Simulation summary

Fe5 Mn3 (space group Pmm2) by r2SCAN -> formation energy 0.06 eV per atom
Rb2HgCl2F2 (space group I4/mmm) by HSE06 -> computed least direct gap 4.72 eV, computed band gap with spin-orbit coupling 3.56 eV, computed least direct gap with spin-orbit coupling 4.69 eV
Br8 Li2 Pb1 Th1 (space group P-1) by r2SCAN+rVV10 -> distance to the next valence band 0.28 eV
Cu1 Ti1 Zr1 (space group P4/mmm) by r2SCAN -> quadrupole coupling size (Ti) 1.71 MHz, highest NQR line (Ti) 0.367 MHz